First-principles data

The (001) facet of karrooite (MgTi$_{2}$O$_{5}$) (#63) (10.1 Å thick layer) was studied in GGA-PBE, where its electron affinity (EA) equals 3.88 eV.
Within HSE06@PBE, the (11$\bar{2}$0) facet of trigonal InGaAlAs$_{3}$ (#156) (4.1 Å thick layer) is found to have an electron affinity (EA) of 3.38 eV.
An isolated sheet of rhombohedral BiSbSeTe$_{2}$ (#160) (thickness 1 layer) was studied in HSE06@PBE (remark: doubtful), where its electron affinity (EA) equals 3.96 eV.
The (11$\bar{2}$0) facet of rhombohedral ordered AlP$_{0.5}$As$_{0.5}$ (#160) (7.9 Å thick layer) was studied in HSE06+D3(BJ), where its electron affinity (EA) equals 4.04 eV.
Within GGA-PBEsol, the (100) facet of tetragonal ordered Ga$_{0.2}$Al$_{0.8}$P (#82) (17.4 Å thick layer) is found to have an electron affinity (EA) of 4.64 eV.
A (010)-oriented slab of GaAl$_{2}$N$_{3}$ (film thickness ~14 Å, {110}-oriented with respect to the parent cubic axes, Y in place of the outermost Al) was studied in GGA-PBEsol, where its electron affinity (EA) equals 1.81 eV.
Within RPBE+D3, the (10$\bar{1}$0) facet of hexagonal AgCl (#186) (3.6 Å thick layer) is found to have an electron affinity (EA) of 3.23 eV. When AgCl (Fm-3m) is measured, the electron affinity is 3 eV.
Within LDA, the (100) surface of In3GaTe4 (I-42m) (12.4 Å film) is found to have an electron affinity (EA) of 4.79 eV.
Within RPBE, the (100) facet of orthorhombic ordered Sn$_{0.5}$Si$_{0.5}$O$_{2}$ (#31) (6.0 Å thick layer) is found to have an electron affinity (EA) of 6.00 eV.
Within PBE+D3(BJ), the (101) facet of tetragonal Bi$_{2}$O$_{2}$Te (#139) (3.8 Å thick layer) is found to have an electron affinity (EA) of 3.83 eV.
Within GGA-PBE, an isolated sheet of Al$_{3}$GaSe$_{2}$S$_{2}$ (remark: doubtful) is found to have an electron affinity (EA) of 3.77 eV.
Within PBEsol+D3(BJ), the (100) facet of tetragonal Si$_{5}$C (#119) (5.4 Å film with H-terminated surfaces) is found to have an electron affinity (EA) of 3.85 eV.
The (0001) facet of hexagonal Sr$_{3}$CrN$_{3}$ (#176) (10.5 Å thick layer) was studied in GGA-PBE (remark: doubtful), where its electron affinity (EA) equals 2.28 eV.
An isolated sheet of monoclinic Bi$_{3}$SbTe$_{6}$ (#8) (2-layer slab) was studied in r2SCAN+D3(BJ) (remark: doubtful), where its electron affinity (EA) equals 4.32 eV.
The (11$\bar{2}$0) facet of hexagonal LiZnSb (#186) (8.7 Å thick layer) was studied in LDA, where its electron affinity (EA) equals 3.58 eV.
Within LDA, a sheet of Janus SnSSe (P3m1) (1 layer) (remark: doubtful) is found to have an electron affinity (EA) of 5.58 eV.
Within r²SCAN, the (100) facet of tetragonal HfO$_{2}$ (8.9 Å thick layer) is found to have an electron affinity (EA) of 1.58 eV. Experiment gives HfO2 (phase not stated) an electron affinity of 2.7 eV.
Within GGA-PBEsol, the (001) surface of SiGe (Pmma) (22.4 Å film, hydrogen-capped) is found to have an electron affinity (EA) of 3.90 eV.
Within SCAN, an isolated sheet of rhombohedral SnBiSbTe$_{4}$ (#160) (thickness 1 layer) is found to have an electron affinity (EA) of 4.34 eV.
Within RPBE+D3, a sheet of BiSb3Se2Te4 (Cm) (2 layers) (remark: doubtful) is found to have an electron affinity (EA) of 4.01 eV.
An isolated sheet of orthorhombic ordered Sn$_{0.5}$Ge$_{0.5}$Se (#26) (thickness 1 layer) was studied in HSE06@PBE (remark: doubtful), where its electron affinity (EA) equals 3.50 eV.
An isolated sheet of monoclinic ordered GeS$_{0.5}$Se$_{0.5}$ (#11) (3-layer slab) was studied in rev-vdW-DF2, where its electron affinity (EA) equals 3.78 eV.
The (11-20) surface of HgCd2S2Se (P3m1) (8.4 Å film) was studied in GGA-PBEsol, where its electron affinity (EA) equals 4.55 eV.
Within LDA, the (110) facet of tetragonal Na$_{4}$H$_{3}$F (#123) (12.0 Å thick layer) is found to have an electron affinity (EA) of 1.10 eV.
Within rev-vdW-DF2, a sheet of WMoTe2Se2 is found to have an electron affinity (EA) of 3.79 eV.
The (0001) facet of β-Ge$_{3}$N$_{4}$ (#176) (7.8 Å thick layer) was studied in HSE06@PBE, where its electron affinity (EA) equals 5.03 eV.
Within WC, the (10-10) surface of Mg2SnS3 (P-3m1) (6.6 Å film) is found to have an electron affinity (EA) of 3.56 eV.
Within r²SCAN, bromine substituting for chlorine in a sheet of CdCl$_{2}$ (substituted fraction x = 1/24) is found to have an electron affinity (EA) of 3.73 eV.
The (11$\bar{2}$0) facet of rhombohedral ordered Mg$_{0.5}$Zn$_{0.5}$O (#166) (4.5 Å thick layer) was studied in GGA-PBEsol, where its electron affinity (EA) equals 4.07 eV.
Within GGA-PBEsol, the (001) surface of reidite (ZrSiO4) (I41/a) (7.8 Å film) is found to have an electron affinity (EA) of 3.28 eV.
The (100) surface of Li2CaSiO4 (I-42m) (7.5 Å film) was studied in GGA-PBEsol, where its electron affinity (EA) equals 3.21 eV.
The (110) facet of periclase (MgO) (6.0 Å thick layer) was studied in GGA-PBE, where its electron affinity (EA) equals 2.77 eV. Experiment gives MgO (Fm-3m) an electron affinity of 1 eV.